Calculated properties

W₂Rh₅Pt₅ (space group C2/m) by DFT-r2SCAN -> DOS at the Fermi level (SOC included) 0.81 per eV per atom, E_coh (SOC) 5.83 eV/atom
ScCo₂Sb (space group Fm-3m) by DFT-r2SCAN -> K0 147 GPa